First-principles data

According to RPBE, interstitial C at the Σ5 (310)[001] symmetric tilt grain boundary in CsCl-type NiAl (1.29 solute atoms per nm²) (remark: not checked against measurements) has a segregation energy from the same sort of site in bulk NiAl (negative if bound) (most stable site) of -1.57 eV.